Computed values

crystal	space group	system	method	donor level below the CBM (DD-RSH-CAM) [eV]	defect acceptor level above the VBM (DD-RSH-CAM) [eV]	deepest defect level from the nearest band edge (DD-RSH-CAM) [eV]	ΔE_form(H_i, q = +1, EF = E_VBM) from DD-RSH-CAM with a H2(g) reservoir [eV]
wurtzite beryllium telluride	#186	interstitial H atom	the study of a defect in DD-RSH-CAM (with r2SCAN's lattice and size correction)	2.31	0.84	0.84	1.53